At the PBEsol+U level, P substituting for Ni in BaNiO3 in P63mc (16.7% P) shows a total magnetic moment per cell of 1 Bohr magnetons.